1. Ru(dmbd)(CO)₂* on a-HfO₂ (6.7 OH per nm²), formed via Ru(dmbd)(CO)₃ → Ru(dmbd)(CO)₂* + CO, reaction Ru(dmbd)(CO)2* + H2 → Ru(dmbd)(CO)2(H2) (which leaves the surface), in-plane cell area 1.19 nm², pressure of the gas 10 Pa: transition-state theory on rev-vdW-DF2//r²SCAN+rVV10 (remark: not checked against measurements; one patch of a glass that a learned potential made; the precursor's own reaction is doubtful) Arrhenius Ea of the reaction from the adsorbed state at 250 °C 0.64 eV, log10(k/s⁻¹) from the adsorbed state at 250 °C 6.7, common logarithm of the rate coefficient for the reverse process (per second) at 250 °C 8.7, EA (Arrhenius) for volatile product desorption at 250 °C 0.54 eV, 250 °C desorption rate constant of the gaseous product, as log10(k/s⁻¹) 12.6, base-10 logarithm of the reactive sticking coefficient, 250 °C -6.9